orthorhombic ScB$_7$N$_8$ [Amm2] by LDA => theoretical smallest direct gap 1.759 eV
orthorhombic Ru$_3$Co [Imm2], ε_[010] = +1.5%, uniaxial by LDA => net magnetic moment 0.00 μB/atom